Calculated properties

## HgCu₂SiTe₄ (space group P4̄2m, #111)
r²SCAN+rVV10 results
net magnetic moment μ: 0.00 Bohr magnetons per atom

## Fe₂Si₃ (space group P3̄m1, #164)
GGA-PBEsol results
net magnetic moment μ: 0.00 Bohr magnetons per atom

## wakefieldite-(Nd) (neodymium vanadate)
HSE06 hybrid DFT results
remark: 4f moments left out
net magnetic moment μ: 0.00 Bohr magnetons per atom

## VNb₇Ba₈O₂₈ (space group Cm, #8)
r2SCAN meta-GGA results
net magnetic moment μ: 0.00 Bohr magnetons per atom

## Ru₃Ta₂ (space group I4/mmm, #139)
r2SCAN meta-GGA results
remark: the magnetic order is undecided
net magnetic moment μ: 0.10 Bohr magnetons per atom

## Zr3Cd3O (space group Fd-3m)
r²SCAN+rVV10 results
net magnetic moment μ: 0.00 Bohr magnetons per atom

## Y2CoGe4 (space group Amm2)
r2SCAN meta-GGA results
net magnetic moment μ: 0.00 Bohr magnetons per atom

## Sc₃SiS₂ (space group Immm, #71)
r²SCAN+rVV10 results
net magnetic moment μ: 0.00 Bohr magnetons per atom

## Al₃₁Ge₁₆BS₁₆ (space group P2, #3)
r²SCANh results
net magnetic moment μ: 0.00 Bohr magnetons per atom

## Ti2Si (space group I4/mcm)
r2SCAN meta-GGA results
net magnetic moment μ: 0.00 Bohr magnetons per atom

## CuSc₄S₂ (space group Cmcm, #63)
r2SCAN meta-GGA results
net magnetic moment μ: 0.00 Bohr magnetons per atom

## GaHf₂Ge (space group P2₁/m, #11)
r2SCAN meta-GGA results
net magnetic moment μ: 0.00 Bohr magnetons per atom

## Al₂Fe₂LaB (space group P4/mmm, #123)
r2SCAN meta-GGA results
net magnetic moment μ: 0.00 Bohr magnetons per atom

## Al₄CdSb₄S (space group Cm, #8)
r2SCAN meta-GGA results
net magnetic moment μ: 0.00 Bohr magnetons per atom

## LaLiN (space group P4/nmm, #129)
r2SCAN meta-GGA results
net magnetic moment μ: 0.00 Bohr magnetons per atom

## Cu₄Hf₃Si₄ (space group Immm, #71)
r2SCAN meta-GGA results
net magnetic moment μ: 0.00 Bohr magnetons per atom